crystal; system; theory; remark; core-level C 1s binding-energy shift (relative to C bonded to 3 H and C in gaseous Sb(OEt)3) [eV]; final-state (screening) part of the C 1s shift (relative to C bonded to 3 H and C in gaseous Sb(OEt)3) [eV]
SiO2(101) (α-cristobalite, single SiOH: 4.9 nm⁻²); "C atom (in C2H6OSSb; bonded to 3 H and C) of the adsorbed product of the step O-Sb(OEt)2* + H2S → O-Sb(OEt)(SH)* + EtOH (earlier: Sb(OEt)3 binds at O-H and loses OEt as EtOH), surface coverage 0.61 nm⁻²"; r2SCAN ΔSCF on r2SCAN+rVV10 geometries; "not checked against measurements; the product may have lower forms; less sure, as electrons probably drifted into a level that the hole pulls down"; -0.13; -0.64